Co3Pt2 in C2/m was studied in MACE-MPA-0 (machine-learned potential), where its B0 equals 234 GPa. Within bond-order (force field), orthorhombic Cd4Te5Zn in Imm2 (-3% biaxial strain in the (001) plane) is found to have a cell volume per atom of 31.7 Å³ per atom.